DFT results

crystal  space group  method  ΔEf [eV atom⁻¹]
HfTiO  P3m1  r2SCAN  -1.87